Q: What does rev-vdW-DF2//r2SCAN+rVV10 give for the etch step CH3Cl(g) → CH3 (on 1 Pd) + Cl (on 3 Pd) (CH3Cl breaking its C-Cl bond) on bare Pd(111) (1.05 nm² cell) (remark: not checked against measurements; its electronic state is in doubt)?
A: The E$_{ads}$ before reaction (negative = bound) is -0.52 eV and the reaction energy with the separated reactants as the zero of energy is -1.27 eV.

Q: What does LAK + Landauer transport give for the hcp Ru(0001) / 7 atomic planes of N-terminated rock-salt TiN(111) / CsCl-type RuAl(110) junction (bottom/middle/top, surface cell ratio 12:10:6, ε$_{max}$ = 3.8%, in-plane rotation of close-packed rows between adjacent crystals 27° (lower interface), 21° (upper interface)) (remark: the same calculation in r2SCAN missed its lab check on sharp joins of pure metals; an idealized interface)?
A: The areal resistance is 2.26 fΩ m², the mean reflection coefficient for electrons arriving from the bottom Ru layer is 79.7 %, the ⟨R⟩ from the top RuAl side is 74.6 % and the Landauer conductance per unit area is 0.3418 ×10¹⁵ S/m².